Calculated properties

| crystal | space group | observed | theory | result |
|---|---|---|---|---|
| Na2Au2Ba2Te3Se | #1 | - | r²SCAN | density 5.659 g/cm^3; average nearest-neighbor distance ⟨d_NN⟩ 2.793 Å; cell parameter a 5.242 Å; unit-cell parameter b 7.809 Å; c 8.748 Å; average nearest-neighbor distance for selenium atoms 2.437 Å |
| Zr4InB2Se | #187 | - | r²SCAN | density 6.432 g/cm^3; average nearest-neighbor distance ⟨d_NN⟩ 2.556 Å; cell parameter a 3.522 Å; c 13.95 Å; avg. NN distance at the B site (6 neighbors) 2.408 Å |
| NaInSeTe | #160 | - | r²SCAN | density 4.085 g/cm^3; average nearest-neighbor distance ⟨d_NN⟩ 2.648 Å; cell parameter a 4.548 Å; c 23.45 Å; avg. NN distance at the Na site (3 neighbors) 2.746 Å |
| Na2MgSiS4 | #121 | - | HSE | density 2.317 g/cm^3; average nearest-neighbor distance ⟨d_NN⟩ 2.394 Å; cell parameter a 7.211 Å; c 6.249 Å; average distance from the S site to the atoms in its nearest-neighbour shell 2.138 Å |
| YInSe2 | R3m | - | r²SCAN | density 5.207 g/cm^3; average nearest-neighbor distance ⟨d_NN⟩ 2.963 Å; cell parameter a 4.121 Å; c 23.53 Å; avg. NN distance at the Y site (6 neighbors) 2.875 Å |
| CdZnTe2 | #8 | - | HSE | density 5.612 g/cm^3; average nearest-neighbor distance ⟨d_NN⟩ 2.707 Å; cell parameter a 14.87 Å; unit-cell parameter b 4.480 Å; c 7.805 Å; lattice angle β of the conventional cell 99.81 ° |
| BeCuAs | R-3m | - | r²SCAN | density 5.790 g/cm^3; average nearest-neighbor distance ⟨d_NN⟩ 2.369 Å; cell parameter a 3.898 Å; c 19.29 Å; avg. NN distance at the As site (8 neighbors) 2.404 Å |
| Lu2In2S | #166 | - | GGA-PBEsol | density 8.572 g/cm^3; average nearest-neighbor distance ⟨d_NN⟩ 2.682 Å; cell parameter a 3.566 Å; c 32.27 Å; avg. NN distance at the Lu site (3 neighbors) 2.603 Å |
| RbLaO2 | #160 | - | r²SCAN | density 5.356 g/cm^3; average nearest-neighbor distance ⟨d_NN⟩ 2.580 Å; cell parameter a 3.712 Å; c 19.98 Å; avg. NN distance at the Rb site (6 neighbors) 3.017 Å |
| NbMo5 | #65 | - | r²SCAN | density 9.917 g/cm^3; average nearest-neighbor distance ⟨d_NN⟩ 2.737 Å; cell parameter a 4.492 Å; unit-cell parameter b 9.532 Å; c 4.479 Å; avg. NN distance at the Nb site (8 neighbors) 2.758 Å |
| Pt5Li | C2/m | - | r²SCAN | density 18.47 g/cm^3; average nearest-neighbor distance ⟨d_NN⟩ 2.684 Å; cell parameter a 12.21 Å; unit-cell parameter b 2.732 Å; c 5.436 Å; lattice angle β of the conventional cell 103.0 ° |
| Sb3S2 | #166 | - | r²SCAN | density 5.406 g/cm^3; average nearest-neighbor distance ⟨d_NN⟩ 2.793 Å; cell parameter a 4.031 Å; c 28.12 Å; avg. NN distance at the S site (6 neighbors) 3.047 Å |
| Sr3Sc4O9 | #148 | - | HSE | density 4.463 g/cm^3; average nearest-neighbor distance ⟨d_NN⟩ 2.155 Å; cell parameter a 5.664 Å; c 23.57 Å; average distance from the Sr site to the atoms in its nearest-neighbour shell 2.761 Å |
| Ir4Fe | #166 | - | r²SCAN | density 19.75 g/cm^3; average nearest-neighbor distance ⟨d_NN⟩ 2.651 Å; cell parameter a 2.710 Å; c 32.71 Å; avg. NN distance at the Fe site (12 neighbors) 2.665 Å |
| Be2Zn2Te3S | Pm | - | r²SCAN | density 5.061 g/cm^3; average nearest-neighbor distance ⟨d_NN⟩ 2.362 Å; cell parameter a 5.634 Å; unit-cell parameter b 4.023 Å; c 8.159 Å; lattice angle β of the conventional cell 90.48 ° |
| LaYRh2 | #6 | - | r²SCAN | density 8.079 g/cm^3; average nearest-neighbor distance ⟨d_NN⟩ 2.866 Å; avg. distance from La to its 7 NNs 3.009 Å; avg. distance from Y to its 7 NNs 2.985 Å |
| Ba2MgRh | R3m | - | r²SCAN | density 4.143 g/cm^3; average nearest-neighbor distance ⟨d_NN⟩ 3.047 Å; cell parameter a 4.611 Å; c 26.24 Å; avg. NN distance at the Rh site (3 neighbors) 2.662 Å |
| VMo2S5Se | P3m1 | - | r2SCAN+D3(BJ) | density 4.924 g/cm^3; average nearest-neighbor distance ⟨d_NN⟩ 2.399 Å; cell parameter a 3.194 Å; c 18.40 Å; avg. NN distance at the V site (6 neighbors) 2.358 Å |
| GaAl3B2P6 | #156 | - | r²SCAN | density 2.830 g/cm^3; average nearest-neighbor distance ⟨d_NN⟩ 2.175 Å; cell parameter a 3.657 Å; c 18.15 Å; average distance from the P site to the atoms in its nearest-neighbour shell 2.247 Å |
| Ag2CdSnSe4 | #6 | Ag2CdSnSe4 (orthorhombic, Cmc21): density = 5.821 g/cm³ (calculated from X-ray lattice parameters) | r²SCAN | density 5.600 g/cm^3; average nearest-neighbor distance ⟨d_NN⟩ 2.572 Å; cell parameter a 7.064 Å; unit-cell parameter b 4.227 Å; c 7.574 Å; lattice angle β of the conventional cell 90.41 ° |
| AuLaO2 | R-3m | - | r²SCAN | density 7.875 g/cm^3; average nearest-neighbor distance ⟨d_NN⟩ 2.112 Å; cell parameter a 3.882 Å; c 17.83 Å; avg. NN distance at the Au site (2 neighbors) 2.001 Å |
| InSb2S | #2 | - | GGA-PBEsol | density 5.987 g/cm^3; average nearest-neighbor distance ⟨d_NN⟩ 2.721 Å; cell parameter a 4.059 Å; c 8.757 Å; avg. NN distance at the S site (3 neighbors) 2.593 Å |
| MgCa3O4 | #215 | - | r²SCAN | density 2.694 g/cm^3; average nearest-neighbor distance ⟨d_NN⟩ 2.110 Å; cell parameter a 5.047 Å; avg. NN distance at the Ca site (4 neighbors) 2.242 Å |
| SnHgSe2 | #160 | - | GGA-PBEsol | density 8.102 g/cm^3; average nearest-neighbor distance ⟨d_NN⟩ 2.874 Å; cell parameter a 3.980 Å; c 21.39 Å; avg. NN distance at the Sn site (6 neighbors) 2.862 Å |